CaFe2Sb2P6O24 (R-3, no. 148) / r²SCAN+U / maximum local magnetic moment 4.05 μ_B / μ0M 0.00 T / energy of the lowest non-ferromagnetic order relative to the ferromagnetic state -1 meV per magnetic atom
AgSc(SeO4)2 (C2/m) / HSE06 / theoretical smallest valence-to-conduction band separation at the same k-point 4.17 eV / theoretical SOC-corrected band gap 3.89 eV
Mo3Nb8OsO32 (001) surface (P1, no. 1) / r²SCAN / surface energy σ 0.86 J m-2
C15 Laves phase Ir2Ce (110) surface / r²SCAN / surface energy σ 1.84 J m-2
MnHfSi (101) surface (Pnma, no. 62) / r²SCAN / workfunction 3.76 eV
Ti3RhSe6 (2-1-12) surface (P-31m, no. 162) / r²SCAN (remark: on (2−1−12), with the saddle 0.40 eV below the gas) / r2SCAN activation energy for H2 dissociation from the gas phase 0 eV
Sn4RhSm4 (C2/m, no. 12) / r²SCAN / K0 76 GPa
Cs2K4SeS2 (P-3m1) / HSE06 / atomic volume 39.2 A^3/atom
Au3Li4K2 (I4/mmm, no. 139) / r²SCAN / heat of formation -0.30 eV atom⁻¹
BN (R3m) / HSE06 / theoretical E_gap 6.98 eV; vs expt.: BN (h-BN, P63/mmc): band gap = 6.1 eV
AlBa2KO4 (Pnma, no. 62) / r²SCAN, with faces that a learned potential relaxed and DFT didn't / E_f (5 nm NP, from slabs relaxed by MLIP, not DFT) -2.701 eV atom⁻¹
RaSiP2 (C2/c, no. 15) / r²SCANh / atomic volume 26.8 A^3/atom
LiNiSn (Pnma), (101) surface / r²SCAN (remark: on (101), nearest to Li and Ni) / r2SCAN activation energy for H2 dissociation from the gas phase 0.03 eV
RbZn2GaS4 (C2/c), P on S's site / the study of a defect (r²SCAN, along one configuration coordinate) / defect Huang-Rhys factor S 12.7
Cr3Mg2N5 (R-3m, no. 166) / r²SCAN / heat of formation -0.85 eV atom⁻¹
PdGeO3 (Pmma) / r²SCAN / heat of formation -1.18 eV atom⁻¹
TiO2 (110) surface (I4/mmm, no. 139), slab: large / the study of adsorption in HSE06 (starting from r²SCAN's structures) / OH adsorption energy (HSE06) 2.37 eV
SbAsSeS2 (P21/c, no. 14) / r²SCAN+D4 / heat of formation -0.23 eV atom⁻¹
WVBiO7 (P-1, no. 2) / r²SCAN+rVV10 / rigidity modulus 48 GPa / tensile modulus 118 GPa
ZnGeI2Br4 (C2/c, no. 15) / r²SCAN / theoretical density 3.53 g cm⁻³ / energy relative to competing phases 25 meV atom⁻¹ / cohesive energy of the solid 2.34 eV atom⁻¹
Y4C3 (I-43d, no. 220) / HSE06 / theoretical smallest valence-to-conduction band separation at the same k-point 1.14 eV / theoretical SOC-corrected band gap 1.13 eV
Zn3Mg3Te4Se2 (P-4m2, no. 115) / HSE06 / theoretical smallest valence-to-conduction band separation at the same k-point 2.30 eV / theoretical SOC-corrected band gap 2.01 eV / theoretical density 4.50 g cm⁻³ / energy relative to competing phases 13 meV atom⁻¹
BiAs (R32, no. 155), no spin / r²SCAN+rVV10 / theoretical density 7.75 g cm⁻³ / cohesive energy of the solid 2.75 eV atom⁻¹ / electronic density of states at the Fermi level N(EF) 0.265 per eV per atom
TaCuN2 (110) surface (Pna21, no. 33) / r²SCAN / surface energy σ 1.24 J m-2